Computed values

We ran r²SCAN on Y3TcO7 (Amm2) and found that its largest atomic moment is 0.99 μB, its magnetisation is 0.00 T and its lead of parallel spins over the best other order is -30 meV per magnetic atom.
When TiSn2 (Fddd) is calculated with r²SCAN+DMFT at 600 K with a fixed double counting, paramagnetic, the paramagnet's gap by DMFT is 0.0 eV, the mass enhancement by DMFT is 1.21, the electronic heat capacity coefficient γ by DMFT, per formula unit is 5.6 mJ/(mol K²), the largest instantaneous local moment along one axis by DMFT is 1.61 μB and the paramagnet's largest lasting local moment along one axis by DMFT is 0.22 μB.
When PtSiSb (Pbca) is calculated with r²SCAN+rVV10, the shear modulus is 88 GPa and the Young's modulus is 218 GPa.
We ran r²SCAN on Bi2Si3O9 (P6_3/m) and found that its net moment is 0.0 μB per atom.